| Crystal | Space group | System | Theory | Remark | Total spin magnetic moment of the cell [Bohr magnetons] | Largest on-site spin moment [Bohr magnetons] |
|---|---|---|---|---|---|---|
| monoclinic CuCrO2 | C2/m | Sn_{Cr} defect, 1 out of 8 | r2SCAN | doubtful: the moment doesn't fit the electron count, so bands are partly filled on this k-mesh | 3.312 | 2.947 |